Calculations on an intermediate in the gas-phase ligand-exchange reaction TiHF3 + AlH3 → TiH2F2 + AlH2F (singlet, with both the old and the new bonds) with PBE0-D3(BJ)//ωB97X-D3(BJ) (remark: not checked against measurements) yield an enthalpy at 298 K relative to the separated reactants of -111.7 kJ/mol.
With PW6B95-D3(BJ)//ωB97X-D3(BJ), we obtain for the reactant complex of the gas-phase silylation InCl3 + Si2Cl6 → In(SiCl3)Cl2 + SiCl4 (singlet) (remark: not checked against measurements) an enthalpy at 298 K relative to the separated reactants of -30.0 kJ/mol.
With r2SCAN-D4//ωB97X-D3(BJ), we obtain for the product adduct in the gas-phase ligand-exchange reaction of IrCl(CO)3 with Al(C2H5)3 to give Ir(C2H5)(CO)3 and Al(C2H5)2Cl (singlet) (remark: not checked against measurements) an enthalpy at 298 K relative to the separated reactants of -145.1 kJ/mol.
Calculations on the initial complex formed between Mo(CH2CHCHCH2)2 and CH3CH2I in the gas phase before the oxidative-addition step that yields Mo(CH2CHCHCH2)2(C2H5)I (triplet) with PBE0-D3(BJ)//ωB97X-D3(BJ) (remark: not checked against measurements) yield an enthalpy at 298 K relative to the separated reactants of -57.5 kJ/mol.
Calculations on the initial complex formed between RuH2(PF3)3 and CH3OH in the gas phase before the oxidative-addition step that yields RuH3(CH3O)(PF3)3 (singlet) with ωB97M-V//ωB97X-D3(BJ) (remark: not checked against measurements) yield an enthalpy at 298 K relative to the separated reactants of -88.7 kJ/mol.
Calculations on the product complex of the gas-phase ligand exchange BHBr2 + BH3 → BH2Br + BH2Br (singlet) with r2SCAN-D4//ωB97X-D3(BJ) (remark: not checked against measurements) yield an enthalpy at 298 K relative to the separated reactants of -117.6 kJ/mol.
Calculations on the reactant complex of the gas-phase protolysis Pt(CH3)CpF2 + HF → PtCpF3 + CH4 (singlet) with r2SCAN-D4//ωB97X-D3(BJ) (remark: not checked against measurements) yield an enthalpy at 298 K relative to the separated reactants of -67.2 kJ/mol.
Calculations on the reactant complex of the gas-phase protolysis WO2Cl2 + CH3SH → WO2(CH3S)Cl + HCl (singlet) with r2SCAN-D4//ωB97X-D3(BJ) (remark: not checked against measurements) yield an enthalpy at 298 K relative to the separated reactants of -44.9 kJ/mol.
Calculations on the pre-reactive complex of the abstraction W(CH3)6 + H → W(CH2)(CH3)5 + H2 in the gas phase (doublet) with ωB97M-V//ωB97X-D3(BJ) (remark: not checked against measurements) yield an enthalpy at 298 K relative to the separated reactants of 1.1 kJ/mol.
Calculations on the reactant complex of the gas-phase protolysis SiF(CH3)2(N(CH3)2) + HF → SiF2(CH3)(N(CH3)2) + CH4 (singlet) with ωB97M-V//ωB97X-D3(BJ) (remark: not checked against measurements) yield an enthalpy at 298 K relative to the separated reactants of -42.7 kJ/mol.
Calculations on the gas-phase pre-insertion complex of WO2Cl2 and GeH2 leading to WO2(GeH2Cl)Cl (singlet) with PBE0-D3(BJ)//ωB97X-D3(BJ) (remark: not checked against measurements) yield an enthalpy at 298 K relative to the separated reactants of -102.2 kJ/mol.
With PW6B95-D3(BJ)//ωB97X-D3(BJ), we obtain for the product complex (PC) for the abstraction SiH3N(CH3)2(g) + O(g) → SiH3N(CH2)(CH3)(g) + OH(g) (triplet) (remark: not checked against measurements) an enthalpy at 298 K relative to the separated reactants of -68.2 kJ/mol.
With PBE0-D3(BJ)//ωB97X-D3(BJ), we obtain for the reactant complex of the gas-phase ligand exchange Ti(N(CH3)2)3Cp + AlH3 → TiH(N(CH3)2)3 + AlH2Cp (singlet) (remark: not checked against measurements) an enthalpy at 298 K relative to the separated reactants of -123.7 kJ/mol.
Calculations on the reactant complex of the gas-phase abstraction WOF4 + SiH3 → WOF3 + SiH3F (doublet) with PW6B95-D3(BJ)//ωB97X-D3(BJ) (remark: not checked against measurements; strong spin-orbit coupling is left out) yield an enthalpy at 298 K relative to the separated reactants of -24.3 kJ/mol.
With PW6B95-D3(BJ)//ωB97X-D3(BJ), we obtain for the reactant complex of the gas-phase abstraction Mo((CH3)3CN)2(N(CH3)2)2 + H → Mo((CH3)3CN)2(CH3NCH2)(N(CH3)2) + H2 (doublet) (remark: not checked against measurements) an enthalpy at 298 K relative to the separated reactants of -2.3 kJ/mol.
Calculations on the reactant complex of the gas-phase protolysis MoO2I2 + HN(CH3)2 → MoO2(N(CH3)2)I + HI (singlet) with ωB97M-V//ωB97X-D3(BJ) (remark: not checked against measurements) yield an enthalpy at 298 K relative to the separated reactants of -86.1 kJ/mol.